compound  space group  system  theory  result  observed
YBiO2Br2  P4mm  -  r²SCAN+rVV10  ρ 6.66 g/cm3; energy relative to the most stable decomposition products 4 meV per atom; energy of cohesion 4.87 eV per atom  -
FeCrWO6  Cmmm  -  DFT-PBE  ρ 6.71 g/cm3; energy relative to the most stable decomposition products 39 meV per atom; energy of cohesion 5.85 eV per atom  -
KCoO2  P41212  -  r²SCAN+U  ρ 3.53 g/cm3; energy relative to the most stable decomposition products 25 meV per atom  KCoO2 (tetragonal, P4/nmm): density = 3.65 g/cm³ (powder, directly measured, not X-ray density)
FeVMoO7  Cc  -  r²SCAN+U  ρ 2.74 g/cm3; energy relative to the most stable decomposition products 39 meV per atom  -
MnFeCo2  P4/mmm  -  DFT-r2SCAN  ρ 8.22 g/cm3; energy of cohesion 4.54 eV per atom; Fermi-level density of states 0.47 per eV per atom  -
half-Heusler TaCoSn  F-43m  -  DFT-PBE  ρ 11.23 g/cm3; energy relative to the most stable decomposition products -107 meV per atom; energy of cohesion 5.72 eV per atom  -
Cr2TiO6  P42/mnm  -  DFT-r2SCAN  ρ 4.69 g/cm3; energy of cohesion 5.70 eV per atom; Fermi-level density of states 0.271 per eV per atom  -
NaVO3  Cm  ISPIN = 1  DFT-r2SCAN  ρ 3.30 g/cm3; energy of cohesion 5.33 eV per atom  NaVO3 (β, metamunirite, Pnma): density = 2.877 g/cm³ (synthetic, specific gravity)
cubic SrSi2  -  -  DFT-r2SCAN  ρ 3.41 g/cm3; energy relative to the most stable decomposition products -30 meV per atom; energy of cohesion 4.13 eV per atom  density = 3.35 g/cm³ (cubic)
FeSbO4  P-421m  -  r²SCAN+U  ρ 6.03 g/cm3  FeSbO4 (rutile, P42/mnm): density = 6 g/cm³ (powder)
Zr3NiPd2Al3  P-62m  -  DFT-r2SCAN  ρ 6.77 g/cm3; energy of cohesion 5.28 eV per atom; Fermi-level density of states 0.29 per eV per atom  -
LaSbTeO6  P6322  -  DFT-r2SCAN  ρ 5.90 g/cm3; energy relative to the most stable decomposition products 156 meV per atom; energy of cohesion 4.80 eV per atom  -